Computed values

* FePS (P21/c), Si substituting for P, 25% Si: r2SCAN net spin magnetic moment per cell 1 μ_B, largest atomic spin magnetic moment 1.178 μ_B
* thortveitite (Sc2Si2O7) (C2/m), Bi substituting for Si, 1 in 8: r2SCAN net spin magnetic moment per cell 1 μ_B, largest atomic spin magnetic moment 0.357 μ_B
* Ti5Cr3N8 (P4mm), C substituting for N (site 7 of 8), 6.25% C: HSE06 net spin magnetic moment per cell 14.86 μ_B, largest atomic spin magnetic moment 2.490 μ_B
* Cs₃Na₃As₂ (R3̄m), neutral missing Na atom (V_Na), 32-atom cell: LDA net spin magnetic moment per cell 0.931 μ_B, largest atomic spin magnetic moment 0.116 μ_B
* Mg₂CdTe₃ (Cc), Bi atom occupying a Te lattice site (Bi_Te) (site 1 of 3), 1 in 18: PBEsol net spin magnetic moment per cell 1 μ_B, largest atomic spin magnetic moment 0.249 μ_B
* Mg₂Zn₃SSe₄ (R3m), Ag atom occupying a Mg lattice site (Ag_Mg) (site 2 of 2), 1 in 8: PBEsol (remark: doubtful: the moment doesn't fit the electron count, so bands are partly filled on this k-mesh) net spin magnetic moment per cell 0.556 μ_B, largest atomic spin magnetic moment 0.096 μ_B
* MgZn₆Se₅Te₂ (R3m), Au atom occupying a Zn lattice site (Au_Zn) (site 2 of 6), 1 in 18: PBEsol+D3 (remark: doubtful: the moment doesn't fit the electron count, so bands are partly filled on this k-mesh) net spin magnetic moment per cell 0.550 μ_B, largest atomic spin magnetic moment 0.101 μ_B
* beta-Ge₃N₄, Li atom occupying a Ge lattice site (Li_Ge), 1 in 18: vdW-DF-cx net spin magnetic moment per cell 2.999 μ_B, largest atomic spin magnetic moment 0.607 μ_B
* S (P3₂21), substitutional Ag atom (Ag_S), 1 in 54: PBEsol net spin magnetic moment per cell 1 μ_B, largest atomic spin magnetic moment 0.135 μ_B
* brownmillerite-type Sr₂In₂O₅, K atom occupying a Sr lattice site (K_Sr), 25% K: HLE17 net spin magnetic moment per cell 0.999 μ_B, largest atomic spin magnetic moment 0.274 μ_B
* Y2Si2O7 (P21/m), Sb substituting for Si (site 1 of 2), 1 in 8: PBEsol net spin magnetic moment per cell 1 μ_B, largest atomic spin magnetic moment 0.173 μ_B
* Zn2SSe (Pm), Sb substituting for S (site 1 of 3), 1 in 6: HLE17 (remark: doubtful: the moment doesn't fit the electron count, so bands are partly filled on this k-mesh) net spin magnetic moment per cell 0.762 μ_B, largest atomic spin magnetic moment 0.231 μ_B
* 8H-SiC, Pd atom occupying a Si lattice site (Pd_Si) (site 1 of 4), 12.5% Pd: LDA (VWN) (remark: doubtful) net spin magnetic moment per cell 0.171 μ_B, largest atomic spin magnetic moment 0.055 μ_B
* AsNbO₄ (P1̄), neutral Nb on the As site (Nb_As), 36-atom cell: SOGGA net spin magnetic moment per cell 1.992 μ_B, largest atomic spin magnetic moment 0.764 μ_B
* AlPSe₃ (C2/m), neutral missing Se atom (V_Se) (next to 2 Al and 1 P), 30-atom cell: r2SCAN+D3(BJ) (remark: doubtful: the moment doesn't fit the electron count, so bands are partly filled on this k-mesh) net spin magnetic moment per cell 1 μ_B, largest atomic spin magnetic moment 0.404 μ_B
* Ti₃Co₄Al (P4/mmm), Hg atom occupying an Al lattice site (Hg_Al), 1 in 4: r2SCAN (remark: doubtful: two programs disagree under PBEsol) net spin magnetic moment per cell 10.87 μ_B
* K₄AuCuAs₂ (C2/m), Sr atom occupying a K lattice site (Sr_K), 1 in 16: HSE06 (remark: doubtful) net spin magnetic moment per cell 0.250 μ_B, largest atomic spin magnetic moment 0.011 μ_B
* K₃CuC₄N₄ (R3c), neutral missing Cu atom (V_Cu), 48-atom cell: r2SCAN net spin magnetic moment per cell 1 μ_B, largest atomic spin magnetic moment 0.255 μ_B
* rhombohedral LiNbO₃ (R3c), Ga atom occupying a Nb lattice site (Ga_Nb), 1 in 8: PBEsol+U net spin magnetic moment per cell 1.999 μ_B, largest atomic spin magnetic moment 0.461 μ_B
* SbS₂, Bi atom occupying a S lattice site (Bi_S) (next to 1 Sb) in a sheet, 1 in 20: HSE06 net spin magnetic moment per cell 1 μ_B, largest atomic spin magnetic moment 0.183 μ_B
* CaB₂N₄H₁₆ (C2/m), Cd atom occupying a B lattice site (Cd_B), 1 in 6: PBEsol+D3(BJ) net spin magnetic moment per cell 1 μ_B, largest atomic spin magnetic moment 0.119 μ_B
* In₂GaSe₃ (C2/m), neutral missing Ga atom (V_Ga), 36-atom cell: rVV10 net spin magnetic moment per cell 0.997 μ_B, largest atomic spin magnetic moment 0.382 μ_B
* Ba₃TiFe₂O₉ (P3̄m1), neutral missing Fe atom (V_Fe), 30-atom cell: SCAN+rVV10 net spin magnetic moment per cell 10 μ_B, largest atomic spin magnetic moment 2.332 μ_B
* InCrBF₆ (P1), Cu atom occupying a Cr lattice site (Cu_Cr), 1 in 4: r2SCAN net spin magnetic moment per cell 11 μ_B, largest atomic spin magnetic moment 3.158 μ_B
* CsGdZnTe₃ (Cmcm), neutral missing Gd atom (V_Gd), 36-atom cell: HSE06 net spin magnetic moment per cell 34 μ_B, largest atomic spin magnetic moment 7.065 μ_B
* SiBiTe₃, Sn atom occupying a Bi lattice site (Sn_Bi) in a sheet, 1 in 6: LDA (remark: doubtful) net spin magnetic moment per cell 0.357 μ_B, largest atomic spin magnetic moment 0.041 μ_B
* stannite Cu₂ZnSiTe₄, Mo atom occupying a Zn lattice site (Mo_Zn), 1 in 4: LDA (remark: doubtful: the moment doesn't fit the electron count, so bands are partly filled on this k-mesh) net spin magnetic moment per cell 1.775 μ_B, largest atomic spin magnetic moment 1.004 μ_B
* Na3BS3 (C2/c), neutral F interstitial, 28-atom cell: r2SCAN (remark: doubtful) net spin magnetic moment per cell 0.470 μ_B, largest atomic spin magnetic moment 0.163 μ_B
* Cu3VS4 (I-42m), Mo substituting for V, 1 in 4: BLYP (remark: doubtful: the moment doesn't fit the electron count, so bands are partly filled on this k-mesh) net spin magnetic moment per cell 0.704 μ_B, largest atomic spin magnetic moment 0.217 μ_B
* CuMoO₄ (Cmcm), neutral missing Mo atom (V_Mo), 36-atom cell: r2SCAN net spin magnetic moment per cell 10 μ_B, largest atomic spin magnetic moment 0.969 μ_B
* FrScSe2 (P63/mmc), Bi substituting for Se, 1 in 16: B1WC (remark: doubtful) net spin magnetic moment per cell 0.000 μ_B, largest atomic spin magnetic moment 0.000 μ_B
* Li₉NS₃ (Pm3̄m), Pb atom occupying a Li lattice site (Pb_Li) (8-fold site), 1 in 36: HISS (remark: doubtful) net spin magnetic moment per cell 0.500 μ_B, largest atomic spin magnetic moment 0.041 μ_B